Simulation summary

Crystal  Space group  Functional  Result
TmCo3B2  P6/mmm  r2SCAN  zz component of the Co electric-field-gradient tensor in its principal axis system 4.58 ×10²¹ V/m²; asymmetry parameter η of the Co EFG tensor 0.52; Co NQCC (absolute value) 46.5 MHz; frequency of the uppermost Co NQR line 9.69 MHz; zz component of the B electric-field-gradient tensor in its principal axis system -0.26 ×10²¹ V/m²; asymmetry parameter η of the B EFG tensor 0.04
Pu3AsO3  R-3  HSE06  calculated minimum direct energy gap 0.44 eV
Ag2PdGeSe4  I-4  r2SCAN+rVV10  number of 4d electrons per silver atom in filled states 9.8; Ag 4d-band center vs. EF (occupied states) -4.02 eV; number of 4d electrons per palladium atom in filled states 9.1; Pd 4d-band center vs. EF (occupied states) -2.56 eV; number of 4s electrons per germanium atom in filled states 1.4; Ge 4s-band center vs. EF (occupied states) -9.84 eV
AgMnF6  I4/mmm  r2SCAN+U  zz component of the Ag electric-field-gradient tensor in its principal axis system -27.6 ×10²¹ V/m²; asymmetry parameter η of the Ag EFG tensor 0.00; zz component of the Mn electric-field-gradient tensor in its principal axis system -6.12 ×10²¹ V/m²; asymmetry parameter η of the Mn EFG tensor 0.00; Mn NQCC (absolute value) 48.9 MHz; frequency of the uppermost Mn NQR line 14.7 MHz
TiWB  Cmcm  r2SCAN  B–B nearest-neighbor distance 1.82 Å; shortest Ti–B bond length 2.37 Å; shortest W–B bond length 2.47 Å
AgIn3  R-3m  r2SCAN  absorption cross section per particle volume (C_abs/V) for a small sphere immersed in water, 400 to 700 nm 5.6 μm²/μm³; absorption cross section per particle volume (C_abs/V) for a small sphere immersed in water, 700 to 1350 nm 1.6 μm²/μm³
GdCuAs2  P4/nmm  r2SCAN  As 4s-band center vs. EF (occupied states) -11.02 eV; number of 4p electrons per arsenic atom in filled states 3.7; As 4p-band center vs. EF (occupied states) -3.19 eV
Sc3Au2Sn3  P-62m  r2SCAN  plasma energy ħω_p 3.94 eV; vF,rms 4.71 ×10⁵ m/s; ρ0λ product 16.5 ×10⁻¹⁶ Ω m²; lowest Drude plasma frequency 3.43 eV; ħω_p (max) 4.78 eV; ρλ along the most favorable axis 12.0 ×10⁻¹⁶ Ω m²
C14H18N2O  P-1  r2SCAN + SOC  spin-orbit-induced spin splitting in the valence band 0.00 meV; valence-band spin-splitting strength αv 0.00 eV Å; spin splitting ΔCB 0.00 meV; conduction-band spin-splitting constant α 0.00 eV Å
La3NiC4  C2/m  r2SCAN  stiffness coefficient c46 10.5 GPa
Na3AlSe3  P21/c  r2SCAN+rVV10  calculated minimum direct energy gap 3.28 eV
BiNpCl6  R-3  HSE06  calculated band gap Eg 2.89 eV